DFT results

formula & symmetry & case & theory & remark & result \\
\hline
BiSb$_{3}$S$_{4}$Te$_{2}$ & Cm & +2% uniaxial strain along [010], other dimensions held & r²SCAN+D3(BJ) & - & lowest optical-branch frequency at the BZ center (negative for an imaginary mode) -47.09 1/cm \\
TaMoW6 & P4/mmm & - & DFT (PBEsol) & without LO-TO splitting & highest Γ-point phonon frequency 237 1/cm \\
TiOsIn$_{2}$ & F$\bar{4}$3m & - & LAK & - & cell volume per atom 18 Å^3/atom \\
W$_{2}$C$_{3}$ & P6$_{3}$/mmc & on the lattice of W2N3 & vdW-DF-cx & - & density of states within about 0.2 eV of the Fermi energy 0.173 states/eV per atom \\